First-principles data

Formula, Symmetry, Theory, Shear modulus [GPa], Elastic modulus [GPa], Poisson's ratio, Volumetric mass density [g/cm3], Incompressibility K [GPa], AU
DyRhZn, "Pnma, orthorhombic", r2SCAN, 33.3, 90.8, 0.37, 9.93, 112, 0.72